Relaxed structures from a DFT study of these cases:
- Si2Cl6 adsorbed on a full inhibitor layer of butanethiol (bound by BuSH → C4H9S* + ½ H2; 5.6 per nm²) on bare TiN(100)
- the reaction [C4H9S]* + Si2Cl6 → Cl* + [C4H9S]Si(SiCl3)Cl2 at a full inhibitor layer of butanethiol (bound by BuSH → C4H9S* + ½ H2; 5.6 per nm²) on bare TiN(100)
- the reaction Si2Cl6 → Si(SiCl3)Cl2* + Cl* at a full inhibitor layer of butanethiol (bound by BuSH → C4H9S* + ½ H2; 5.6 per nm²) on bare TiN(100)
- the reaction Si2Cl6 → SiCl3* + SiCl3* at a full inhibitor layer of butanethiol (bound by BuSH → C4H9S* + ½ H2; 5.6 per nm²) on bare TiN(100)
- Si2Cl6 adsorbed on a full inhibitor layer of butanethiol (bound by BuSH → C4H9S* + ½ H2; 5.6 per nm²), less one molecule per cell, on bare TiN(100)
- the reaction Si2Cl6 → Si(SiCl3)Cl2* + Cl* at a full inhibitor layer of butanethiol (bound by BuSH → C4H9S* + ½ H2; 5.6 per nm²), less one molecule per cell, on bare TiN(100)
- the reaction [C4H9S]* + Si2Cl6 → Cl* + [C4H9S]Si(SiCl3)Cl2 at a full inhibitor layer of butanethiol (bound by BuSH → C4H9S* + ½ H2; 5.6 per nm²), less one molecule per cell, on bare TiN(100)
- the reaction Si2Cl6 → SiCl3* + SiCl3* at a full inhibitor layer of butanethiol (bound by BuSH → C4H9S* + ½ H2; 5.6 per nm²), less one molecule per cell, on bare TiN(100)

They can include metastable forms and reference structures, such as a clean host or a free molecule. Learned potentials proposed many of the starting structures, and made any amorphous part.

A slab (C36H81N80S9Ti80), relaxed in r2SCAN+rVV10 with the first 80 atoms held:
286
Lattice="13.3585 0 0 0 13.3585 0 0 0 27.5" pbc="T T F"
N 0 0 6
N 6.679 0 6
Ti 4.676 0.668 6
Ti 11.355 0.668 6
N 2.672 1.336 6
N 9.351 1.336 6
Ti 0.668 2.004 6
Ti 7.347 2.004 6
N 5.343 2.672 6
N 12.023 2.672 6
Ti 3.34 3.34 6
Ti 10.019 3.34 6
N 1.336 4.008 6
N 8.015 4.008 6
Ti 6.011 4.676 6
Ti 12.691 4.676 6
N 4.008 5.343 6
N 10.687 5.343 6
Ti 2.004 6.011 6
Ti 8.683 6.011 6
N 0 6.679 6
N 6.679 6.679 6
Ti 4.676 7.347 6
Ti 11.355 7.347 6
N 2.672 8.015 6
N 9.351 8.015 6
Ti 0.668 8.683 6
Ti 7.347 8.683 6
N 5.343 9.351 6
N 12.023 9.351 6
Ti 3.34 10.019 6
Ti 10.019 10.019 6
N 1.336 10.687 6
N 8.015 10.687 6
Ti 6.011 11.355 6
Ti 12.691 11.355 6
N 4.008 12.023 6
N 10.687 12.023 6
Ti 2.004 12.691 6
Ti 8.683 12.691 6
Ti 0 0 8.112
Ti 6.679 0 8.112
N 4.676 0.668 8.112
N 11.355 0.668 8.112
Ti 2.672 1.336 8.112
Ti 9.351 1.336 8.112
N 0.668 2.004 8.112
N 7.347 2.004 8.112
Ti 5.343 2.672 8.112
Ti 12.023 2.672 8.112
N 3.34 3.34 8.112
N 10.019 3.34 8.112
Ti 1.336 4.008 8.112
Ti 8.015 4.008 8.112
N 6.011 4.676 8.112
N 12.691 4.676 8.112
Ti 4.008 5.343 8.112
Ti 10.687 5.343 8.112
N 2.004 6.011 8.112
N 8.683 6.011 8.112
Ti 0 6.679 8.112
Ti 6.679 6.679 8.112
N 4.676 7.347 8.112
N 11.355 7.347 8.112
Ti 2.672 8.015 8.112
Ti 9.351 8.015 8.112
N 0.668 8.683 8.112
N 7.347 8.683 8.112
Ti 5.343 9.351 8.112
Ti 12.023 9.351 8.112
N 3.34 10.019 8.112
N 10.019 10.019 8.112
Ti 1.336 10.687 8.112
Ti 8.015 10.687 8.112
N 6.011 11.355 8.112
N 12.691 11.355 8.112
Ti 4.008 12.023 8.112
Ti 10.687 12.023 8.112
N 2.004 12.691 8.112
N 8.683 12.691 8.112
Ti 4.682 0.651 10.216
Ti 11.371 0.677 10.225
N 2.669 1.339 10.236
Ti 0.644 1.993 10.224
Ti 7.349 2.016 10.237
Ti 10.013 3.329 10.237
Ti 3.363 3.353 10.239
N 1.338 4.007 10.241
Ti 5.997 4.667 10.234
Ti 12.684 4.694 10.212
Ti 1.993 6.027 10.222
Ti 8.696 6.013 10.229
Ti 4.685 7.338 10.231
Ti 11.341 7.345 10.234
Ti 0.673 8.694 10.225
Ti 7.333 8.673 10.236
Ti 3.33 10.004 10.234
Ti 10.032 10.026 10.222
Ti 6.024 11.357 10.219
Ti 12.677 11.36 10.239
Ti 2.011 12.675 10.209
Ti 8.669 12.687 10.236
N 6.679 0.008 10.266
N 9.353 1.329 10.271
N 5.344 2.663 10.27
N 12.02 2.682 10.267
N 8.011 4.014 10.271
N 3.999 5.348 10.27
N 10.686 5.337 10.271
N 6.683 6.666 10.273
N 13.35 6.695 10.263
N 2.676 8.009 10.27
N 9.345 8.024 10.267
N 12.027 9.347 10.27
N 5.337 9.353 10.269
N 1.329 10.691 10.269
N 8.02 10.676 10.267
N 4.013 12.005 10.258
N 10.681 12.036 10.268
N 0.007 13.353 10.264
N 4.614 0.619 12.242
Ti 2.671 1.337 12.221
Ti 1.335 4.01 12.227
N 12.743 4.717 12.24
N 10.076 10.058 12.247
N 2.07 12.705 12.237
N 11.428 0.707 12.261
N 7.401 2.029 12.3
N 9.961 3.313 12.306
N 5.936 4.638 12.29
N 1.931 5.994 12.273
N 8.744 6.043 12.261
N 11.296 7.324 12.293
N 4.73 7.374 12.273
N 7.28 8.645 12.293
N 0.722 8.717 12.27
N 3.277 9.984 12.296
N 12.626 11.329 12.299
N 6.071 11.374 12.253
N 8.61 12.657 12.285
Ti 6.66 0.031 12.37
Ti 9.357 1.324 12.372
N 0.674 2.006 12.39
Ti 5.336 2.655 12.382
Ti 12.029 2.687 12.385
N 3.331 3.336 12.432
Ti 8.013 4.024 12.383
Ti 10.716 5.31 12.372
Ti 3.993 5.351 12.386
Ti 6.694 6.653 12.372
Ti 13.341 6.731 12.379
Ti 2.684 7.985 12.366
Ti 9.343 8.039 12.373
Ti 12.039 9.336 12.378
Ti 5.331 9.363 12.373
Ti 1.323 10.72 12.365
Ti 8.023 10.667 12.367
Ti 4.035 11.976 12.365
Ti 10.682 12.054 12.374
Ti 0.023 13.356 12.379
S 10.215 0.128 14.493
S 6.037 1.42 14.538
S 11.709 4.033 14.532
S 7.63 5.384 14.521
S 3.598 6.684 14.528
S 8.964 9.453 14.49
S 4.934 10.825 14.528
S 0.872 12.27 14.503
S 12.896 8.115 14.572
H 3.925 0.279 14.689
H 10.733 7.147 14.859
H 1.44 5.757 15.133
H 8.075 12.532 15.073
H 9.563 3.209 15.249
H 5.463 4.556 15.179
H 6.831 8.669 15.336
H 2.972 9.629 15.314
H 12.272 11.091 15.298
C 4.587 0.77 15.415
H 3.373 2.543 15.508
C 11.575 7.318 15.538
C 2.408 5.863 15.638
C 8.979 12.799 15.632
C 10.521 3.385 15.75
C 6.424 4.686 15.69
C 7.845 8.741 15.741
C 3.629 10.399 15.731
C 12.924 11.873 15.705
H 2.799 4.86 15.837
H 11.956 6.335 15.818
H 12.322 12.777 15.811
H 8.196 7.723 15.923
H 3.03 11.305 15.858
H 6.78 3.689 15.962
H 9.401 11.869 16.022
H 10.897 2.415 16.083
H 4.943 13.333 16.075
C 3.803 1.807 16.203
H 2.074 0.549 16.31
H 8.267 1.34 16.324
H 10.921 9.117 16.539
H 9.919 5.279 16.564
H 5.817 6.517 16.635
H 1.685 7.553 16.739
C 8.644 0.407 16.754
C 11.098 8.063 16.776
H 4.471 2.361 16.87
C 10.35 4.338 16.923
C 6.272 5.562 16.921
C 2.259 6.641 16.939
H 7.266 10.465 16.882
C 2.692 1.131 17.001
H 10.119 7.643 17.04
H 4.644 8.961 16.967
C 7.878 9.57 17.02
H 0.569 10.461 16.98
C 0.152 11.471 17.046
H 1.334 2.818 17.097
C 4.216 9.965 17.068
H 6.772 12.782 17.114
H 8.9 9.922 17.201
H 9.555 0.656 17.31
H 11.336 4.578 17.343
H 7.264 5.795 17.324
H 3.252 6.961 17.278
H 5.045 10.633 17.332
H 0.987 12.137 17.287
H 8.475 3.535 17.61
H 4.437 4.674 17.611
H 3.144 0.408 17.693
H 0.596 5.521 17.724
C 7.6 13.19 17.706
C 1.818 2.107 17.772
H 12.911 8.53 17.842
C 9.465 3.761 18.022
C 5.438 4.889 18.004
C 1.598 5.827 18.045
C 12.009 7.925 17.986
H 2.37 9.302 17.961
H 11.648 10.881 17.953
H 6.596 1.694 18.149
H 12.346 6.886 18.055
H 6.401 8.424 18.1
H 5.884 3.917 18.249
H 2.163 4.901 18.186
C 7.418 8.795 18.249
C 3.184 9.996 18.191
H 2.732 10.992 18.224
C 12.486 11.553 18.171
H 8.032 12.343 18.249
H 12.065 12.566 18.193
H 1.031 1.585 18.323
H 9.88 2.804 18.356
H 8.05 7.906 18.363
H 2.407 2.678 18.495
C 7.063 0.865 18.686
H 8.919 5.669 18.897
H 4.864 6.695 19.048
C 9.331 4.705 19.208
H 7.864 1.281 19.302
C 5.33 5.731 19.266
H 1.007 7.531 19.26
C 11.308 8.3 19.286
H 10.918 9.319 19.252
H 6.315 0.435 19.355
C 1.531 6.579 19.368
H 6.861 10.526 19.427
H 10.462 7.633 19.468
C 7.484 9.633 19.517
H 0.171 10.218 19.525
C 13.098 11.222 19.525
H 4.268 8.695 19.555
C 3.772 9.669 19.556
H 10.305 4.899 19.666
H 6.318 5.934 19.686
H 2.535 6.798 19.738
H 8.507 9.965 19.713
H 4.516 10.413 19.849
H 0.543 11.923 19.764
H 8.673 4.295 19.978
H 4.73 5.237 20.034
H 1.012 5.998 20.133
H 11.979 8.23 20.144
H 2.999 9.647 20.326
H 12.361 11.268 20.328
H 7.139 9.074 20.389

A slab (C36Cl6H81N80S9Si2Ti80), relaxed in r2SCAN+rVV10 with the first 80 atoms held:
294
Lattice="13.3585 0 0 0 13.3585 0 0 0 32.5" pbc="T T F"
N 0 0 6
N 6.679 0 6
Ti 4.676 0.668 6
Ti 11.355 0.668 6
N 2.672 1.336 6
N 9.351 1.336 6
Ti 0.668 2.004 6
Ti 7.347 2.004 6
N 5.343 2.672 6
N 12.023 2.672 6
Ti 3.34 3.34 6
Ti 10.019 3.34 6
N 1.336 4.008 6
N 8.015 4.008 6
Ti 6.011 4.676 6
Ti 12.691 4.676 6
N 4.008 5.343 6
N 10.687 5.343 6
Ti 2.004 6.011 6
Ti 8.683 6.011 6
N 0 6.679 6
N 6.679 6.679 6
Ti 4.676 7.347 6
Ti 11.355 7.347 6
N 2.672 8.015 6
N 9.351 8.015 6
Ti 0.668 8.683 6
Ti 7.347 8.683 6
N 5.343 9.351 6
N 12.023 9.351 6
Ti 3.34 10.019 6
Ti 10.019 10.019 6
N 1.336 10.687 6
N 8.015 10.687 6
Ti 6.011 11.355 6
Ti 12.691 11.355 6
N 4.008 12.023 6
N 10.687 12.023 6
Ti 2.004 12.691 6
Ti 8.683 12.691 6
Ti 0 0 8.112
Ti 6.679 0 8.112
N 4.676 0.668 8.112
N 11.355 0.668 8.112
Ti 2.672 1.336 8.112
Ti 9.351 1.336 8.112
N 0.668 2.004 8.112
N 7.347 2.004 8.112
Ti 5.343 2.672 8.112
Ti 12.023 2.672 8.112
N 3.34 3.34 8.112
N 10.019 3.34 8.112
Ti 1.336 4.008 8.112
Ti 8.015 4.008 8.112
N 6.011 4.676 8.112
N 12.691 4.676 8.112
Ti 4.008 5.343 8.112
Ti 10.687 5.343 8.112
N 2.004 6.011 8.112
N 8.683 6.011 8.112
Ti 0 6.679 8.112
Ti 6.679 6.679 8.112
N 4.676 7.347 8.112
N 11.355 7.347 8.112
Ti 2.672 8.015 8.112
Ti 9.351 8.015 8.112
N 0.668 8.683 8.112
N 7.347 8.683 8.112
Ti 5.343 9.351 8.112
Ti 12.023 9.351 8.112
N 3.34 10.019 8.112
N 10.019 10.019 8.112
Ti 1.336 10.687 8.112
Ti 8.015 10.687 8.112
N 6.011 11.355 8.112
N 12.691 11.355 8.112
Ti 4.008 12.023 8.112
Ti 10.687 12.023 8.112
N 2.004 12.691 8.112
N 8.683 12.691 8.112
Ti 4.685 0.658 10.219
Ti 11.367 0.655 10.213
N 2.675 1.337 10.237
Ti 0.666 2.007 10.215
Ti 7.362 2.018 10.233
N 12.02 2.676 10.242
Ti 10.001 3.327 10.238
Ti 3.33 3.366 10.243
Ti 6.001 4.663 10.246
Ti 12.72 4.685 10.224
N 10.687 5.341 10.241
Ti 1.984 5.997 10.24
Ti 8.667 6.025 10.208
Ti 4.68 7.342 10.231
Ti 11.34 7.362 10.219
Ti 0.683 8.685 10.232
Ti 7.331 8.677 10.235
Ti 3.33 10.01 10.232
Ti 10.027 10.033 10.219
Ti 12.679 11.344 10.234
Ti 6.025 11.36 10.216
Ti 2.012 12.67 10.21
Ti 8.671 12.698 10.241
N 6.681 0.013 10.266
N 9.359 1.331 10.274
N 5.339 2.668 10.274
N 1.335 4.002 10.272
N 8.01 4.016 10.274
N 3.998 5.35 10.283
N 6.674 6.67 10.271
N 13.349 6.689 10.266
N 2.673 8.003 10.274
N 9.34 8.029 10.258
N 12.028 9.345 10.268
N 5.337 9.356 10.271
N 1.33 10.688 10.267
N 8.021 10.681 10.268
N 4.016 12.009 10.258
N 10.681 12.032 10.267
N 0.009 13.348 10.261
N 11.43 0.693 12.249
Ti 2.67 1.334 12.222
Ti 12.036 2.68 12.239
Ti 10.678 5.346 12.223
N 8.73 6.051 12.242
N 4.734 7.377 12.249
N 10.076 10.054 12.246
N 6.078 11.381 12.236
N 2.069 12.71 12.242
N 4.613 0.624 12.252
N 0.663 1.966 12.29
N 7.417 2.04 12.283
N 5.941 4.645 12.312
N 1.926 5.981 12.296
N 11.275 7.329 12.259
N 0.724 8.719 12.271
N 7.283 8.654 12.301
N 3.28 9.989 12.305
N 12.624 11.325 12.289
N 8.617 12.667 12.295
Ti 6.666 0.04 12.37
Ti 9.379 1.328 12.387
Ti 5.34 2.669 12.379
N 3.346 3.334 12.389
N 10.027 3.344 12.403
Ti 8.021 4.023 12.391
N 12.667 4.688 12.362
Ti 3.978 5.364 12.39
Ti 6.7 6.648 12.38
Ti 13.345 6.684 12.371
Ti 2.682 8.012 12.385
Ti 9.33 8.053 12.37
Ti 12.034 9.32 12.364
Ti 5.337 9.368 12.37
Ti 1.331 10.728 12.381
Ti 8.03 10.671 12.367
Ti 4.042 11.989 12.369
Ti 10.68 12.06 12.378
Ti 0.014 13.333 12.364
Ti 1.315 3.992 12.478
S 10.239 0.135 14.516
S 6.092 1.47 14.498
S 7.656 5.416 14.545
S 3.622 6.912 14.522
S 12.921 7.971 14.493
S 9 9.436 14.511
S 4.979 10.907 14.513
S 0.869 12.175 14.507
Cl 1.154 3.58 14.786
H 3.818 0.698 14.887
H 10.767 6.994 15.016
H 8.022 12.672 15.024
H 12.091 11.214 15.08
H 5.509 4.534 15.204
H 1.476 6.153 15.296
H 6.863 8.632 15.319
C 4.704 0.872 15.513
H 3.165 9.633 15.464
C 11.714 7.12 15.557
H 2.934 11.374 15.611
C 13.022 11.402 15.627
C 8.934 12.85 15.606
C 6.44 4.762 15.735
C 3.664 10.571 15.724
H 12.118 6.125 15.775
C 2.426 6.376 15.78
C 7.863 8.738 15.752
H 0.081 10.427 15.896
H 5.005 13.253 15.898
H 8.229 7.734 15.973
H 9.278 11.878 15.964
H 6.839 3.813 16.104
H 2.801 5.434 16.185
H 3.833 2.69 16.282
H 8.287 1.387 16.379
H 5.725 6.644 16.48
H 1.672 8.253 16.492
H 11.013 8.86 16.592
H 12.304 13.187 16.594
C 4.403 1.832 16.655
C 8.661 0.432 16.768
C 11.502 7.911 16.838
H 7.252 10.507 16.803
C 6.181 5.731 16.879
C 2.234 7.398 16.885
C 12.751 12.227 16.874
H 5.349 2.228 17.038
C 7.831 9.601 17.007
H 3.205 7.785 17.215
H 8.849 9.931 17.249
C 4.173 10.556 17.158
H 6.746 12.92 17.232
H 9.6 0.648 17.284
H 7.134 6.028 17.331
H 12.479 8.165 17.262
H 10.906 11.211 17.292
H 4.928 11.34 17.292
H 4.678 9.608 17.371
H 0.338 12.452 17.379
H 2.664 0.85 17.462
H 4.36 4.757 17.485
H 9.688 6.961 17.479
H 0.52 6.411 17.726
C 3.659 1.159 17.803
C 11.829 11.47 17.825
C 7.665 13.202 17.76
C 10.69 7.154 17.879
H 2.569 11.751 17.925
S 10.725 3.073 18.002
H 9.213 4.906 18.033
C 5.28 5.125 17.95
H 11.152 6.174 18.048
H 6.266 8.476 17.973
H 2.26 10.03 17.986
H 4.192 0.239 18.075
C 1.49 6.789 18.068
H 12.297 10.516 18.093
C 3.035 10.785 18.148
C 7.256 8.872 18.216
H 8.078 12.275 18.17
H 8.405 3.361 18.32
H 5.77 4.238 18.369
H 2.04 5.909 18.422
H 7.88 7.998 18.435
H 6.857 1.705 18.528
Cl 0.253 1.904 18.639
C 9.254 3.983 18.612
H 4.378 6.954 18.687
H 3.034 2.989 18.793
H 11.011 13.196 18.845
C 7.337 0.796 18.901
H 0.719 8.641 18.906
C 3.555 2.058 19.028
H 10.172 8.908 19.047
C 4.928 6.094 19.072
C 11.491 12.245 19.088
C 1.301 7.769 19.217
C 10.598 7.912 19.197
H 6.519 10.619 19.266
H 8.245 1.09 19.434
H 4.551 2.316 19.398
C 7.171 9.761 19.447
Si 12.153 3.01 19.538
H 6.657 0.341 19.626
H 5.822 6.476 19.567
H 11.59 8.04 19.637
H 2.264 8.133 19.581
C 3.496 10.76 19.597
H 8.156 10.148 19.721
H 10.81 11.684 19.732
H 12.391 12.467 19.669
H 3.01 1.572 19.839
H 4.303 5.614 19.829
H 3.993 9.816 19.837
H 4.212 11.563 19.793
H 7.948 5.981 19.876
H 9.974 7.39 19.927
C 9.222 4.274 20.099
Cl 12.957 4.825 20.086
H 0.782 7.311 20.061
H 7.09 4.497 20.24
H 6.776 9.219 20.309
H 2.659 10.885 20.287
H 10.115 4.84 20.388
C 7.986 5.074 20.489
H 9.232 3.333 20.66
Cl 10.102 0.751 21.648
Si 11.695 2.029 21.639
C 7.974 5.444 21.964
Cl -0.001 0.993 22.215
H 7.081 6.015 22.222
H 8.847 6.048 22.223
H 7.995 4.55 22.592
Cl 11.323 3.466 23.043

A slab (C36Cl6H81N80S9Si2Ti80), relaxed in r2SCAN+rVV10 with the first 80 atoms held:
294
Lattice="13.3585 0 0 0 13.3585 0 0 0 32.5" pbc="T T F"
N 0 0 6
N 6.679 0 6
Ti 4.676 0.668 6
Ti 11.355 0.668 6
N 2.672 1.336 6
N 9.351 1.336 6
Ti 0.668 2.004 6
Ti 7.347 2.004 6
N 5.343 2.672 6
N 12.023 2.672 6
Ti 3.34 3.34 6
Ti 10.019 3.34 6
N 1.336 4.008 6
N 8.015 4.008 6
Ti 6.011 4.676 6
Ti 12.691 4.676 6
N 4.008 5.343 6
N 10.687 5.343 6
Ti 2.004 6.011 6
Ti 8.683 6.011 6
N 0 6.679 6
N 6.679 6.679 6
Ti 4.676 7.347 6
Ti 11.355 7.347 6
N 2.672 8.015 6
N 9.351 8.015 6
Ti 0.668 8.683 6
Ti 7.347 8.683 6
N 5.343 9.351 6
N 12.023 9.351 6
Ti 3.34 10.019 6
Ti 10.019 10.019 6
N 1.336 10.687 6
N 8.015 10.687 6
Ti 6.011 11.355 6
Ti 12.691 11.355 6
N 4.008 12.023 6
N 10.687 12.023 6
Ti 2.004 12.691 6
Ti 8.683 12.691 6
Ti 0 0 8.112
Ti 6.679 0 8.112
N 4.676 0.668 8.112
N 11.355 0.668 8.112
Ti 2.672 1.336 8.112
Ti 9.351 1.336 8.112
N 0.668 2.004 8.112
N 7.347 2.004 8.112
Ti 5.343 2.672 8.112
Ti 12.023 2.672 8.112
N 3.34 3.34 8.112
N 10.019 3.34 8.112
Ti 1.336 4.008 8.112
Ti 8.015 4.008 8.112
N 6.011 4.676 8.112
N 12.691 4.676 8.112
Ti 4.008 5.343 8.112
Ti 10.687 5.343 8.112
N 2.004 6.011 8.112
N 8.683 6.011 8.112
Ti 0 6.679 8.112
Ti 6.679 6.679 8.112
N 4.676 7.347 8.112
N 11.355 7.347 8.112
Ti 2.672 8.015 8.112
Ti 9.351 8.015 8.112
N 0.668 8.683 8.112
N 7.347 8.683 8.112
Ti 5.343 9.351 8.112
Ti 12.023 9.351 8.112
N 3.34 10.019 8.112
N 10.019 10.019 8.112
Ti 1.336 10.687 8.112
Ti 8.015 10.687 8.112
N 6.011 11.355 8.112
N 12.691 11.355 8.112
Ti 4.008 12.023 8.112
Ti 10.687 12.023 8.112
N 2.004 12.691 8.112
N 8.683 12.691 8.112
Ti 4.692 0.669 10.212
Ti 11.373 0.671 10.228
N 2.68 1.341 10.231
Ti 0.654 2.006 10.199
Ti 7.366 2.003 10.231
Ti 10.046 3.33 10.233
Ti 3.349 3.366 10.248
Ti 5.984 4.662 10.231
Ti 12.668 4.696 10.243
Ti 1.984 5.999 10.248
Ti 8.704 6.021 10.221
N 6.674 6.677 10.243
Ti 11.331 7.344 10.234
Ti 4.655 7.351 10.218
Ti 0.672 8.689 10.229
Ti 7.332 8.699 10.218
Ti 3.327 10.007 10.231
Ti 10.032 10.021 10.231
Ti 12.677 11.35 10.232
Ti 6.021 11.361 10.22
Ti 2.017 12.67 10.199
Ti 8.68 12.685 10.237
N 6.685 0.009 10.266
N 9.366 1.328 10.274
N 5.348 2.67 10.262
N 12.033 2.679 10.274
N 1.325 4.008 10.279
N 8.019 4.011 10.251
N 10.678 5.342 10.267
N 3.994 5.352 10.277
N 13.344 6.69 10.28
N 2.663 8.002 10.272
N 9.337 8.026 10.267
N 12.023 9.345 10.272
N 5.331 9.36 10.261
N 1.329 10.688 10.265
N 8.021 10.684 10.267
N 4.019 12.011 10.257
N 10.685 12.032 10.272
N 0.011 13.344 10.263
Ti 2.7 1.338 12.215
N 0.714 1.947 12.191
Ti 8.023 4.004 12.248
Ti 6.662 6.684 12.224
N 0.721 8.713 12.247
N 2.085 12.708 12.206
Ti 6.666 0.053 12.334
N 4.634 0.629 12.263
N 11.445 0.689 12.278
N 7.421 2.021 12.291
N 10.031 3.3 12.324
N 12.657 4.731 12.309
N 1.919 5.985 12.315
N 8.645 6.031 12.335
N 11.275 7.336 12.289
N 4.712 7.385 12.258
N 7.266 8.666 12.26
N 3.274 9.988 12.294
N 10.074 10.057 12.275
N 12.635 11.331 12.307
N 6.069 11.387 12.255
N 8.621 12.659 12.274
Ti 9.401 1.313 12.394
Ti 5.346 2.692 12.384
Ti 12.072 2.679 12.396
N 3.337 3.339 12.428
Ti 1.305 4.001 12.376
N 6.009 4.681 12.38
Ti 3.987 5.339 12.402
Ti 13.316 6.715 12.383
Ti 2.69 7.974 12.37
Ti 9.332 8.037 12.375
Ti 5.321 9.393 12.374
Ti 12.036 9.351 12.391
Ti 1.338 10.715 12.374
Ti 8.02 10.658 12.363
Ti 4.035 11.99 12.363
Ti 10.68 12.051 12.38
Ti 0.031 13.331 12.378
Ti 10.658 5.341 12.452
S 10.142 0.092 14.541
S 0.214 2.785 14.504
S 12.974 8.273 14.541
S 8.881 9.34 14.514
S 4.912 10.797 14.531
S 1.029 12.245 14.471
S 5.958 1.774 14.564
S 3.66 6.633 14.565
Cl 10.405 5.099 14.747
H 3.791 0.738 14.91
H 6.754 8.262 14.919
H 8.085 12.219 14.899
H 2.729 9.93 15.098
H 1.498 5.734 15.155
H 12.239 11.514 15.276
H 10.819 7.604 15.39
C 4.425 1.428 15.485
C 7.661 8.436 15.516
C 8.663 12.943 15.485
H 8.053 0.483 15.583
H 3.872 2.368 15.593
C 3.672 10.061 15.643
C 2.428 5.919 15.707
H 8.105 7.462 15.742
C 13.214 11.698 15.736
C 11.786 7.814 15.846
H 4.037 9.064 15.895
H 2.81 4.95 16.043
C 13.007 3.453 16.105
H 12.933 4.54 16.07
H 0.231 10.738 16.092
H 11.996 3.067 16.252
H 12.145 6.877 16.276
H 12.535 0.215 16.547
H 1.797 7.805 16.484
H 11.139 9.753 16.484
H 6.799 10.107 16.542
H 2.989 11.842 16.625
H 5.313 3.999 16.681
S 7.522 4.819 16.74
H 5.07 13.147 16.697
C 4.782 0.833 16.837
C 7.304 9.171 16.8
H 9.261 11.327 16.785
C 2.184 6.861 16.879
C 11.649 8.886 16.914
C 3.453 10.89 16.9
C 8.977 12.381 16.869
C 13.092 12.692 16.884
H 0.813 1.904 17.015
H 1.54 3.485 17.135
H 5.679 1.336 17.208
C 0.583 2.956 17.203
H 5.51 8.053 17.172
H 12.639 9.228 17.23
H 0.731 13.04 17.178
H 8.223 9.44 17.333
H 9.84 12.902 17.289
Cl 9.546 2.124 17.423
H 0.285 6.021 17.44
H 3.145 7.09 17.356
H 1.629 9.901 17.448
H 4.423 11.126 17.352
H 6.934 11.986 17.445
C 6 4.137 17.521
H 2.81 0.388 17.596
C 6.427 8.324 17.711
H 11.472 11.59 17.731
H 7.481 0.253 17.767
H 9.919 7.968 17.801
C 7.789 12.563 17.812
C 3.697 0.958 17.893
H 6.216 3.145 17.921
C 1.222 6.31 17.926
H 6.946 7.382 17.913
C 2.588 10.151 17.915
H 3.373 2.002 17.955
Si 8.965 3.991 18.02
Cl 10.629 5.158 18.085
H 5.166 6.012 18.131
C 10.886 8.367 18.127
C 12.403 12.04 18.076
H 3.063 9.194 18.151
H 1.632 5.391 18.351
H 13.023 11.209 18.426
H 3.405 4.347 18.515
H 11.434 7.519 18.54
H 12.413 2.546 18.65
C 0.005 3.087 18.609
C 5.426 5.052 18.583
H 0.44 8.194 18.675
H 13.123 4.13 18.827
H 11.471 0.45 18.921
H 5.598 9.97 18.868
H 10.164 10.277 18.874
C 6.085 9.004 19.028
H 1.925 11.908 19.013
C 0.921 7.29 19.053
C 4.207 0.494 19.249
C 10.681 9.388 19.235
C 2.346 10.918 19.206
H 4.564 12.822 19.198
C 12.111 12.979 19.234
C 4.199 4.461 19.26
H 6.189 5.271 19.337
C 8.086 12.201 19.259
H 8.32 11.142 19.372
H 1.24 1.518 19.455
H 13.029 0.048 19.643
H 5.051 1.11 19.567
H 4.423 3.454 19.626
H 1.833 7.598 19.568
H 5.415 8.388 19.633
H 6.988 9.185 19.617
H 8.94 12.774 19.633
C 0.953 2.55 19.672
H 1.873 3.136 19.715
H 11.636 9.714 19.655
H 0.257 6.842 19.795
H 3.275 11.056 19.762
H 1.65 10.381 19.856
H 7.231 12.42 19.901
H 3.439 0.546 20.022
H 10.088 8.962 20.049
H 11.601 12.454 20.044
H 3.577 6.366 20.076
Si 8.565 3.796 20.321
C 3.73 5.338 20.411
H 0.496 2.57 20.664
H 2.791 4.985 20.842
Cl 6.968 2.638 20.854
Cl 10.242 2.93 21.102
H 4.48 5.359 21.206
Cl 8.338 5.65 21.155
